Simulation summary

| Formula | Symmetry | Case | Functional | Remark | Root-mean-square displacement of the atoms from their lattice sites [Å] | Largest principal strain against the perfect crystal at equal volume (in any cell, uncertain by up to 2 points) [%] |
|---|---|---|---|---|---|---|
| NiSi2 (nickel disilicide) | Fm-3m, No. 225 | randomly distributed substitutional Pt on Ni sites, 2.9 per 100 lattice sites, or 9% of the Ni sites | PBEsol | - | 0.07 | 0.6 |
| PtAl2 | Fm-3m | randomly placed Al atoms on Pt sites, 5.8 per 100 lattice sites, or 17% of the Pt sites | PBEsol | - | 0.07 | 0.4 |
| Nb3Al (triniobium aluminide) | Pm-3n, No. 223 | randomly distributed substitutional Nb on Al sites, 6.2 per 100 lattice sites, or 25% of the Al sites | PBEsol | - | 0.04 | 0.1 |
| Ni5Al3 | Cmmm, No. 65 | randomly distributed substitutional Ni on Al sites, 6.2 per 100 lattice sites, or 17% of the Al sites, begun with parallel moments | PBEsol | - | 0.07 | 2.6 |
| Ru (ruthenium) | P6_3/mmc, No. 194 | randomly distributed substitutional I on Ru sites, 6.2 per 100 lattice sites | PBEsol | - | 0.08 | 0.6 |
| CoSi2 (cobalt disilicide) | Fm-3m, No. 225 | randomly distributed substitutional Ar on Co sites, 5.8 per 100 lattice sites, or 17% of the Co sites | PBEsol | the lattice partly rebuilt itself on relaxing; a cell changed shape, which a film might not allow | 0.71 | 9.4 |
| RhAl (rhodium aluminide) | Pm-3m, No. 221 | randomly distributed substitutional Si on Al sites, 11.8 per 100 lattice sites, or 24% of the Al sites | PBEsol | a cell changed shape, which a film might not allow | 0.06 | 5.0 |